{"compound": "RuNb2O6", "space_group": "P21", "method": "r²SCAN", "formation energy [eV per atom]": -2.4}
{"compound": "CaLa2Te4", "space_group": "I-42d", "method": "r²SCAN", "formation energy [eV per atom]": -1.9}
{"compound": "HfV6Rh", "space_group": "#1", "method": "r²SCAN", "formation energy [eV per atom]": -0.2}
{"compound": "Cu5Se3", "space_group": "#164", "method": "r2SCAN+rVV10", "formation energy [eV per atom]": -0.1}